DFT results

| Compound | Functional | Shortest Ir-Ir bond length at the adsorbate/surface interface [Å] | Smallest bond length between C of the adsorbate and Ir of the surface [Å] | Smallest bond length between Cl of the adsorbate and Ir of the surface [Å] | Intramolecular Ir–C bond length of the adsorbed species [Å] | Intramolecular C–O bond length of the adsorbed species [Å] | Intramolecular Ir–Cl bond length of the adsorbed species [Å] |
|---|---|---|---|---|---|---|---|
| IrCl(CO) on Ir(111) | rev-vdW-DF2 | 2.50 | 2.02 | 2.59 | 2.00 | 1.18 | 2.30 |